Computed values

Within r²SCAN, a Zn atom (bonded to 5 O; to 4 O without the defect; 2.72 Å from the defect) at interstitial H (charge +1; as a hydroxyl; nearest metals Ga at 2.5 Å, Zn at 2.7 Å, In at 2.9 Å, Ga at 3.0 Å and In at 3.0 Å) in a-InGaZnO4 (low density, 5.24 g/cc) (remark: not checked against measurements; a learned potential made the glass; without the cell's charged background, about 0.2 eV higher per unit of positive charge; with the core hole its sign may differ) is found to have an initial-state Zn 1s binding-energy shift (relative to its element's mean in the defect-free film) of 0.32 eV and an initial-state Zn 1s binding-energy shift (relative to the same atom without the defect) of 0.41 eV.